Simulation summary

With DFT-PBEsol, we obtain for a film with its surfaces parallel to the (110) planes of Au2Zr (thickness ≈ 10 Å, Pd substituted for the outermost Au) a mean nearest-neighbour (NN) spacing of 2.723 Å, a vertical height h between the lowest and highest atoms of 7.444 Å and a minimum distance d_min from a substitution site to any atom in the rest of the slab of 2.642 Å.
Calculations on the neutral oxygen vacancy (site 5 of 6) in V2Bi4O11 (space group P-1) (34 atoms per supercell) with hybrid DFT (HSE06) yield an average outward displacement of the defect's nearest neighbors of 0.283 Å and a largest host-atom relaxation distance of 0.696 Å.
Calculations on tantalum on the palladium site in In3Pd2 (space group P-3m1) (1 of 12 replaced) with DFT (r2SCAN) yield a density of states within about 0.4 eV of the Fermi energy of 0.346 states/eV per atom.
Calculations on the (100) face of Pt3CoFe4 (space group I4/mmm) (slab thickness = 3.8 Å) with PET-OMat-S (machine-learned potential) yield a γ_surf of 2.18 J/m^2.